Calculated properties

## Na at the coincidence interface of Cu(111) with β-Si3N4(0001), one solute atom per 0.50 nm², matched at 9:1 surface cells, rotated by 0°, Si3N4 strained by -0.3% and -0.3%
DFT-PBEsol results
remark: not checked against measurements; an idealized interface, with no sites tried inside the Si3N4
energy change on moving the solute from a substitutional site in bulk Cu to the most stable segregation site: -1.25 eV